Simulation summary

Q: What does RPA, on RPBE's structures give for a (10-10) slab of kotulskite (PdTe) (space group #194) (sites: 1)?
A: The adsorption energy ΔE_ads of H at the random-phase approximation (RPA) level is 0.31 eV.